Crystal & Case & Theory & Remark & d_avg of the bonds involved in the stretching mode [Å] \\
\hline
α-cristobalite SiO2(101) with a trimethylsiloxy grafting density of 2.4 nm⁻² and 2.4 OH groups per nm² & band of the Si-O stretch of O bonded to Hf and Si (mixed with the Hf-O stretch of O bonded to Hf and Si; one mode per cell) at the reacting site after the step O-H* + HfCl4 → O-HfCl3* + HCl, 1.6 nm² cell & DFT-PBEsol & one of several forms of this termination; the product may have lower forms & 1.639 \\
clean Ru(0001) & band of the Co-C stretch of CH bonded to two C and Co (mixed with the skeletal bend at CH bonded to two C and Co; one mode per cell) at the reacting site after the step CoCp(CO)2 → Co(C5H5)(CO)* + CO*, 1.0 nm² cell & DFT-PBEsol & the product may have lower forms & 2.066 \\